DFT results

Compound  Case  Functional  Remark  Result
bare monoclinic-phase HfO₂ (1̄11) substrate  Hf atom (bonded to 4 N, and to 2 O of the surface) of intact adsorbed Hf(NMe2)4, coverage 0.76 per nm²  r²SCAN+rVV10  -  minimum Hf–N bond length 2.05 Å; longest Hf–N bond 2.28 Å; length of the shortest bond from hafnium to surface oxygen 2.17 Å; max. Hf-O bond length (adsorbate-substrate) 2.36 Å; z − z(top heavy atom of the adsorbate-free surface) 1.6 Å
α-cristobalite SiO2(101) with 4.9 single silanols per nm²  Hf atom (in C9H16HfN2; bonded to 2 N and 5 C, and to O of the surface) of the adsorbed product of the step O-Hf(C5H5)(NMe2)2* + H → O-Hf(C5H5)(NMe2)(NMeCH2)* + H2 (earlier: HfCp(NMe2)3 binds at O-H and loses NMe2 as HNMe2), coverage 0.61 per nm²  r²SCAN+rVV10  the product may have lower forms  minimum Hf–N bond length 2.05 Å; longest Hf–N bond 2.10 Å; minimum Hf–C bond length 2.47 Å; longest Hf–C bond 2.52 Å; Hf–O bond length to the surface 1.97 Å; z − z(top heavy atom of the adsorbate-free surface) 1.7 Å